Computed values

Compound, Symmetry, Method, Result
Ni4RhGa5, "P4/mmm, no. 123", r²SCAN, "lightness in the CIE L*a*b* color space 72; color coordinate a* 0.00; CIELAB b* 0.00; CIE 1976 a,b chroma 0.00"
Rb2GeVF6, "Fm-3m, no. 225", r2SCAN with spin–orbit coupling, m_orb(V) for M ∥ a -0.028 μ_B